Simulation summary

SrZn2F6 (C2/m) (-1.2% biaxial strain in the (001) plane) was studied in r²SCAN+D3(BJ)-ATM, where its computed direct gap E$_{g}$,dir equals 5.510 eV.

Within PET-OMAD-S (machine-learned potential), tetragonal SbAsO$_{4}$ (I4$_{1}$/a, tetragonal) (remark: without LO-TO splitting) is found to have a highest-frequency Γ mode without LO–TO splitting of 739 cm⁻¹.

CoPdPt2N (P4/mmm) was studied in DFT (r2SCAN), where its volumetric mass density equals 14.36 g/cm^3, its average nearest-neighbor distance ⟨d$_{NN}$⟩ equals 2.148 Å, its unit cell dimension a equals 4.201 Å, its unit-cell parameter c equals 3.731 Å and its average distance from the Pt site to its 2 nearest neighbors equals 2.101 Å.

Ti3AuAl2 (P4/mmm) was studied in MACE-MPA-0 (machine-learned potential) (remark: without LO-TO splitting), where its highest-frequency Γ mode without LO–TO splitting equals 304 cm⁻¹.